{"compound": "LaNiRhAl2", "space_group": "P4/nmm, No. 129", "method": "r2SCAN", "V_zz(La) [×10²¹ V/m²]": -1.59, "EFG asymmetry (La)": 0.00, "absolute value of eQV_zz/h at the lanthanum nucleus [MHz]": 7.92, "highest La NQR frequency [MHz]": 1.70, "V_zz(Ni) [×10²¹ V/m²]": -1.04, "EFG asymmetry (Ni)": 0.00}
{"compound": "SrNi4Sb2", "space_group": "R-3m", "method": "r2SCAN", "V_zz(Sr) [×10²¹ V/m²]": -1.51, "EFG asymmetry (Sr)": 0.00, "absolute value of eQV_zz/h at the strontium nucleus [MHz]": 11.2, "highest Sr NQR frequency [MHz]": 1.86, "V_zz(Sb) [×10²¹ V/m²]": -9.36, "EFG asymmetry (Sb)": 0.00}
{"compound": "FrRbAt2O6", "space_group": "Pm, No. 6", "method": "r2SCAN", "V_zz(Fr) [×10²¹ V/m²]": 5.58, "EFG asymmetry (Fr)": 0.03, "V_zz(Rb) [×10²¹ V/m²]": -1.04, "EFG asymmetry (Rb)": 0.95, "absolute value of eQV_zz/h at the rubidium nucleus [MHz]": 3.35, "highest Rb NQR frequency [MHz]": 1.91}
{"compound": "Mg2Pd5Zn", "space_group": "Pbam", "method": "r2SCAN", "V_zz(Mg) [×10²¹ V/m²]": -0.26, "EFG asymmetry (Mg)": 0.79, "absolute value of eQV_zz/h at the magnesium nucleus [MHz]": 1.24, "highest Mg NQR frequency [MHz]": 0.341, "V_zz(Zn) [×10²¹ V/m²]": 2.12, "EFG asymmetry (Zn)": 0.54}